First-principles data

P2S3 (space group P21/c) (on the lattice of As2S3) was studied in r²SCAN+D3(BJ), where its electron effective mass equals 1.22 m0.

HfSi2O6 (space group C222) (at p = 5 GPa) was studied in r2SCAN meta-GGA, where its electron effective mass equals 0.56 m0.

Pb2Zn3STe4 (space group R3m) was studied in r2SCAN meta-GGA, where its electron effective mass equals 0.70 m0.

A sheet of Sn3S4Se2 was studied in GLLB-SC (remark: doubtful), where its electron effective mass equals 0.39 m0.

tetragonal zircon bismuth vanadate (+1.6% equibiaxial strain in (100), other strain components zero) was studied in r2SCAN meta-GGA (remark: doubtful), where its electron effective mass equals 1.33 m0.

Pb3STe2 (space group Immm) ((010) plane strained biaxially by +1.5%) was studied in r2SCAN meta-GGA (remark: doubtful), where its electron effective mass equals 0.17 m0.

Within r2SCAN meta-GGA, TlAlPo2 (space group I4/mcm) is found to have an electron effective mass of 0.32 m0.

barium hexafluorostannate (BaSnF6) (space group Fm-3m) ((111) plane strained biaxially by +0.8%) was studied in r2SCAN meta-GGA, where its electron effective mass equals 0.74 m0.

Within DFT (PBEsol), MgGeZn2O4 (space group I-42m) is found to have an electron effective mass of 0.81 m0.

iodine trichloride (ICl3) (space group P-1) (at p = 1.5 GPa) was studied in DFT-LDA (remark: doubtful), where its electron effective mass equals 0.53 m0.

Within HSE06 hybrid DFT, K2CdSnBr6 (space group R3) is found to have an electron effective mass of 0.38 m0.

Within mBJ, Al5As3Se3 (space group Pmm2) (remark: doubtful) is found to have an electron effective mass of 0.38 m0.